compound & symmetry & method & result \\
\hline
Bi2Cs2In & C2/m, No. 12 & r2SCAN+rVV10 & occupied Bi 6s band center relative to the Fermi level -10.65 eV; bismuth 6p occupation number per atom 3.8; occupied Bi 6p band center relative to the Fermi level -1.85 eV \\
CsMnUS3 & Cmcm & r2SCAN+rVV10 & occupied U 5f band center relative to the Fermi level -0.88 eV; sulfur 3p occupation number per atom 4.7; occupied S 3p band center relative to the Fermi level -3.94 eV \\
SiTa3Te6 & Pnma, No. 62 & r2SCAN+rVV10 & occupied Te 5p band center relative to the Fermi level -3.07 eV \\
AsCSc2 & P63/mmc, No. 194 & DFT-r2SCAN & occupied As 4p band center relative to the Fermi level -2.63 eV \\
InTe8Zr4 & R-3m, No. 166 & r2SCAN+rVV10 & occupied Te 5s band center relative to the Fermi level -11.49 eV; tellurium 5p occupation number per atom 4.4; occupied Te 5p band center relative to the Fermi level -3.06 eV \\
Cl6Cu2Rb2Tl & P-1, No. 2 & r2SCAN+U+rVV10 & occupied Cu 3d band center relative to the Fermi level -1.96 eV; chlorine 3p occupation number per atom 5.6; occupied Cl 3p band center relative to the Fermi level -3.07 eV \\
AuC2Sc4Zn & P-6m2, No. 187 & DFT-r2SCAN & occupied C 2p band center relative to the Fermi level -2.21 eV \\
AuLaS & R-3m, No. 166 & r2SCAN+rVV10 & occupied S 3p band center relative to the Fermi level -3.51 eV \\
GaRbTe3Yb & Cmcm, No. 63 & r2SCAN+rVV10 & occupied Ga 4s band center relative to the Fermi level -7.68 eV; gallium 4p occupation number per atom 1.9; tellurium 5s occupation number per atom 1.7; occupied Te 5s band center relative to the Fermi level -11.70 eV; tellurium 5p occupation number per atom 4.5; occupied Te 5p band center relative to the Fermi level -3.06 eV \\
InNb3Te3 & P21/m, No. 11 & r2SCAN+rVV10 & occupied Te 5s band center relative to the Fermi level -11.80 eV; tellurium 5p occupation number per atom 4.2; occupied Te 5p band center relative to the Fermi level -3.41 eV \\
Y6C2PTe3 & C2/m & DFT-r2SCAN & occupied Te 5s band center relative to the Fermi level -11.97 eV; tellurium 5p occupation number per atom 4.6; occupied Te 5p band center relative to the Fermi level -3.56 eV \\
CaNiPaS4 & P21/m & DFT-r2SCAN & occupied S 3p band center relative to the Fermi level -3.83 eV \\
AsEuLi & Pnma, No. 62 & DFT-r2SCAN & occupied As 4p band center relative to the Fermi level -2.70 eV \\
AsNpTe & P21/m, No. 11 & r2SCAN+rVV10 & occupied As 4p band center relative to the Fermi level -2.82 eV; tellurium 5s occupation number per atom 1.6; occupied Te 5s band center relative to the Fermi level -10.92 eV; tellurium 5p occupation number per atom 4.2; occupied Te 5p band center relative to the Fermi level -2.59 eV \\
Sc6BiAs3P2 & C2/m & DFT-r2SCAN & occupied As 4s band center relative to the Fermi level -10.75 eV; arsenic 4p occupation number per atom 4.1; occupied As 4p band center relative to the Fermi level -2.68 eV; phosphorus 3p occupation number per atom 4.1; occupied P 3p band center relative to the Fermi level -2.77 eV \\
BCMn2Zr & Cmcm, No. 63 & DFT-r2SCAN & occupied C 2p band center relative to the Fermi level -4.19 eV \\
orthorhombic Cu4S4Sn & - & DFT-r2SCAN & occupied S 3p band center relative to the Fermi level -4.62 eV \\
In4LiMnSe8 & R3m, No. 160 & r2SCAN+rVV10 & occupied Se 4p band center relative to the Fermi level -2.66 eV \\
AsTe3Y4 & I4/mmm, No. 139 & r2SCAN+rVV10 & occupied Te 5s band center relative to the Fermi level -12.97 eV; tellurium 5p occupation number per atom 4.5; occupied Te 5p band center relative to the Fermi level -4.65 eV \\
AcLaNi2Sb2 & P-3m1, No. 164 & DFT-r2SCAN & occupied Ac 5f band center relative to the Fermi level -2.81 eV; nickel 3d occupation number per atom 9.0; occupied Ni 3d band center relative to the Fermi level -1.49 eV; antimony 5s occupation number per atom 1.4; occupied Sb 5s band center relative to the Fermi level -9.75 eV; antimony 5p occupation number per atom 3.7 \\
Au2SiTe3 & Imm2, No. 44 & r2SCAN+rVV10 & occupied Te 5p band center relative to the Fermi level -3.69 eV \\
As2Br12Cs5 & R-3m, No. 166 & r2SCAN+rVV10 & occupied Br 4p band center relative to the Fermi level -1.69 eV \\
P3SiTe4Y8 & R-3m, No. 166 & r2SCAN+rVV10 & occupied Te 5s band center relative to the Fermi level -12.30 eV; tellurium 5p occupation number per atom 4.6; occupied Te 5p band center relative to the Fermi level -3.91 eV \\
As2BiSeY4 & P2/m, No. 10 & r2SCAN+rVV10 & occupied As 4s band center relative to the Fermi level -11.27 eV; arsenic 4p occupation number per atom 4.0; occupied As 4p band center relative to the Fermi level -3.22 eV; selenium 4p occupation number per atom 4.7; occupied Se 4p band center relative to the Fermi level -4.54 eV \\
Sn4SbAsSe2 & P2/m & r2SCAN+rVV10 & occupied Se 4p band center relative to the Fermi level -3.37 eV \\
AsLa5S5 & C2/m, No. 12 & r2SCAN+rVV10 & occupied As 4p band center relative to the Fermi level -2.70 eV; sulfur 3p occupation number per atom 4.6; occupied S 3p band center relative to the Fermi level -3.88 eV \\
Ba2AuHfTe5 & Cmc21 & r2SCAN+rVV10 & occupied Te 5s band center relative to the Fermi level -10.78 eV; tellurium 5p occupation number per atom 4.8; occupied Te 5p band center relative to the Fermi level -2.27 eV \\
La8P3SeS4 & R-3m & r2SCAN+rVV10 & occupied Se 4p band center relative to the Fermi level -4.23 eV; sulfur 3p occupation number per atom 4.6; occupied S 3p band center relative to the Fermi level -4.47 eV \\
ScSeTeY & R3m, No. 160 & DFT-r2SCAN & occupied Te 5p band center relative to the Fermi level -4.15 eV; selenium 4p occupation number per atom 4.6; occupied Se 4p band center relative to the Fermi level -5.43 eV \\
Cr4Se8Sn & F-43m, No. 216 & DFT-r2SCAN & occupied Se 4p band center relative to the Fermi level -2.70 eV \\
La5ScSe6 & C2/m, No. 12 & r2SCAN+rVV10 & occupied Se 4p band center relative to the Fermi level -4.53 eV \\
Ag2SbTe3 & Immm & r2SCAN+rVV10 & occupied Te 5s band center relative to the Fermi level -11.33 eV; tellurium 5p occupation number per atom 4.4; occupied Te 5p band center relative to the Fermi level -2.91 eV \\